First-principles data

RuAsSe (P2₁), O(Se), site 2a at 0.16 0.37 0.57, in the growth that favours it most | r2SCAN with HSE06 band edges | defect formation energy with EF halfway between the VBM and CBM: 1.48 eV